Calculated properties

CuO (P4/nmm, tetragonal) / rev-vdW-DF2 / calculated density 5.588 g cm⁻³ / mean nearest-neighbour distance 1.946 angstrom / lattice parameter along the a axis 3.839 angstrom / cell parameter along the c axis 3.207 angstrom / ⟨d⟩ from the Cu site to its 4 NNs 1.946 angstrom [measured: CuO (tenorite, C2/c): density = 6.5 g/cm³ (mineral specific gravity)]